Computed values

crystal	space group	functional	E_form [eV atom⁻¹]
rhombohedral V2Nb5	R-3m	PET-OMAD-S (machine-learned potential)	0.05
monoclinic In2ZnSeS3	Cm	LDA	-0.71
tetragonal SnZn2SiAs4	I-4	LDA	-0.16
orthorhombic IrTi5	Cmmm	PET-OMAD-S (machine-learned potential)	-0.37